Calculated properties

gas-phase dissociative electron attachment e⁻ + GaH2(NMe3) → GaH2⁻ + NMe3 | CCSD(T)//ωB97X-D3(BJ) (remark: not checked against measurements) | reaction threshold energy from thermochemistry at 0 K -0.18 eV
gas-phase EI fragmentation pathway WClBr + e⁻ → WCl + Br⁺ + 2e⁻ | B2GP-PLYP-D3(BJ)//ωB97X-D3(BJ) (remark: not checked against measurements; a ground state's spin is unsure) | reaction threshold energy from thermochemistry at 0 K 15.68 eV